First-principles data

Li4Lu in I4/m was studied in DFT-PBEsol, where its E_form equals 0.12 eV atom⁻¹.
LaCmBr3Cl3 in P-6 (-3% uniaxial strain along [11-20]) was studied in DFT (r2SCAN), where its magnetic moment per atom equals 0.88 μ_B/atom.
Within TPSS, Pt3W in P4/mmm (on the lattice of WNi3) is found to have an electronic DOS in a window of about ±0.2 eV centered on the Fermi energy of 0.544 states/eV per atom and an average v_F of 6.535 10⁵ m/s.
Within DFT-PBEsol, LiSb3O8 in C2/m is found to have an electron band mass of 0.29 m_0.
Bi2SO6 in Cmce was studied in N12-SX, where its calculated direct band gap equals 2.618 eV and its median optical excitation energy equals 7.819 eV.
CoVGe in Pnma (-0.8% biaxial strain in the (001) plane) was studied in DFT-PBEsol (remark: doubtful: the average over energy may be far from the value at the Fermi level itself, and can even change the other way), where its electronic DOS in a window of about ±0.4 eV centered on the Fermi energy equals 0.909 states/eV per atom.
Within DFT (r2SCAN), Al8Pt2Rh3Ir3 in Fmm2 (Fmm2 order with 57% unlike pairs) is found to have an electronic DOS in a window of about ±0.4 eV centered on the Fermi energy of 0.257 states/eV per atom.
Al6FeGe2 in P-62m was studied in MACE-MPA-0 (machine-learned potential) (remark: without LO-TO splitting), where its highest-frequency Γ mode without LO–TO splitting equals 299 cm^-1.
Within PET-OMat-S (machine-learned potential), SnGe5SeTe5 in Cm (+3% uniaxial strain along [001]) (remark: doubtful: the cells may differ in a second way, such as a distortion that only some of them made, so their differences needn't come from the stated change) is found to have a cell volume per atom of 28.1 Å3/atom.
Co3Sr2Sb4 in P-4m2 was studied in DFT-PBEsol, where its single-crystal elastic constant C13 equals 48.89 GPa, its single-crystal elastic constant C33 equals 101.5 GPa, its single-crystal elastic constant C44 equals 35.79 GPa, its maximum spin magnetic moment on a single atom equals 0.801 Bohr magnetons, its Poisson's ratio from the Hill-averaged bulk and shear moduli equals 0.282 and its polycrystalline longitudinal elastic wave velocity v_l equals 4.196 km/s.
Within mBEEF, Cu2GeP2 in I-42d (remark: doubtful: it includes the strain energy of another functional's geometry) is found to have an E_form of 0.01 eV atom⁻¹.
GaGeP in P3m1 was studied in DFT (r2SCAN), where its lowest photon energy hν with α ≥ 10 μm⁻¹ equals 2.349 eV, its power reflection coefficient at 589 nm equals 37.26 %, its refractive index at 589 nm equals 4.123, its absorption index k at 589 nm equals 0.204, its refractive index at 193 nm equals 1.293 and its absorption index k at 193 nm equals 2.869.